With r2SCAN, we obtain for MgZn2S3 [Cc] a heat of formation of -1.20 eV atom⁻¹. With HSE06, we obtain for ordered Ge0.75Si0.25 [No. 115] a computed band gap Eg of 0.91 eV.